Calculated properties

At the an optimally tuned hybrid (PBE-based) level, MoSb2O6 [P-1] shows a tuned share of exact exchange at short range of 23.3 % and a spread of the Wannier function that it's tuned on of 0.99 Å². According to an optimally tuned hybrid (PBE-based), TlCu3In6GeTe13 [R3] has a tuned share of exact exchange at short range of 26.0 % and a spread of the Wannier function that it's tuned on of 3.60 Å². According to an optimally tuned hybrid (PBE-based), rutile HfO2 [P42/mnm] has a tuned share of exact exchange at short range of 27.9 % and a spread of the Wannier function that it's tuned on of 1.15 Å². At the an optimally tuned hybrid (PBE-based) level, triclinic AlGa3La2N6 [P1] shows a tuned share of exact exchange at short range of 15.8 % and a spread of the Wannier function that it's tuned on of 2.15 Å². According to an optimally tuned hybrid (PBE-based), cubic O3Y2 has a tuned share of exact exchange at short range of 27.1 % and a spread of the Wannier function that it's tuned on of 1.20 Å². At the an optimally tuned hybrid (PBE-based) level, monoclinic Ba3O6Te [P21/c] shows a tuned share of exact exchange at short range of 25.0 % and a spread of the Wannier function that it's tuned on of 1.72 Å². At the an optimally tuned hybrid (PBE-based) level, LiCu3Re6Te3S8 [R-3c] shows a tuned share of exact exchange at short range of 27.8 % and a spread of the Wannier function that it's tuned on of 3.43 Å². According to an optimally tuned hybrid (PBE-based), TlBaMg3V3O12 [Imma] has a tuned share of exact exchange at short range of 21.5 % and a spread of the Wannier function that it's tuned on of 1.93 Å². According to an optimally tuned hybrid (PBE-based), monoclinic Br4I4Pd3Pt [P21] has a tuned share of exact exchange at short range of 38.0 % and a spread of the Wannier function that it's tuned on of 2.35 Å². According to an optimally tuned hybrid (PBE-based), orthorhombic AlAs2GaGeSi [Pmn21] has a tuned share of exact exchange at short range of 25.6 % and a spread of the Wannier function that it's tuned on of 3.87 Å². At the an optimally tuned hybrid (PBE-based) level, tetragonal AlAs4CuSi2 [I-4] shows a tuned share of exact exchange at short range of 26.3 % and a spread of the Wannier function that it's tuned on of 3.09 Å².